La3MnGa5O14 (10-10) surface (P321, no. 150), O termination above La, from the bulk band edges; HSE06 hybrid DFT; electron affinity: 3.20 eV
Ag3CuIn4Te8 (101) surface (P-4, no. 81), Ag termination above Ag and 2 Te, from the bulk band edges; r²SCAN+rVV10; electron affinity: 4.55 eV
β-LiVO(PO4), (100) surface, O termination above O2P, from the bulk band edges; HSE06 hybrid DFT; electron affinity: 4.19 eV
AgCuHgSiS4 (101) surface (I-4, no. 82), a half-occupied layer of Hg termination above S, from the bulk band edges; r2SCAN meta-GGA; electron affinity: 4.72 eV
Y2AgCuO4 (10-10) surface (P-6m2, no. 187), AgO2 termination above 2 Y, from the bulk band edges; r2SCAN meta-GGA; electron affinity: 2.55 eV
Ba3Ta2VO9 (0001) surface (P-3m1, no. 164), a half-occupied layer of V termination above Ba, from the bulk band edges; r²SCAN+U; electron affinity: 1.23 eV
Cs2TaCl6 (111) surface (Fm-3m, no. 225), Cs termination above 3 Cl, from the bulk band edges; HSE06 hybrid DFT; electron affinity: 3.15 eV
CsMn2V2O7Cl (Pma2), (100) surface, ending in half a plane of Mn2Cl over O, from the bulk band edges; HSE06 hybrid DFT; electron affinity: 2.86 eV
MgP2O6 (010) surface (C2/c, no. 15), 2 O termination above Mg, from the bulk band edges; HSE06 hybrid DFT; electron affinity: 2.97 eV
La11Y5O24 (011) surface (C2, no. 5), 3 O termination above 3 O and 6 O, from the bulk band edges; HSE06 hybrid DFT; electron affinity: 1.39 eV
CaMoF6 (0001) surface (R-3, no. 148), 3 F termination above Mo, from the bulk band edges; HSE06 hybrid DFT; electron affinity: 5.68 eV
Cd3Te2Se (101) surface (Cc, no. 9), Cd termination above CdTe2Se, from the bulk band edges; HSE06 hybrid DFT; electron affinity: 4.39 eV